Ru2PtNi [Pmmm] was studied in optB86b-vdW (remark: doubtful: it includes the strain energy of another functional's geometry), where its formation enthalpy equals 0.11 eV/atom.

Within DFT (LDA), ordered Mg0.5Zn0.5Se [#186] (remark: doubtful: it includes the strain energy of another functional's geometry) is found to have a formation enthalpy of -0.91 eV/atom.